DFT results

formula & system & functional & net atomic charge of Cs from Bader analysis [e] & local magnetic moment on the Cs atom from Hirshfeld partitioning [μB] & total spin magnetic moment [μB] & shortest Cs-C distance [Å] \\
\hline
Cs adatom on porous free-standing graphene lacking one six-atom ring, the 6 dangling-bond edge atoms each capped by one H & where the atom settles on the sheet & r2SCAN+rVV10 & 0.90 & 0.00 & 0 & 3.19 \\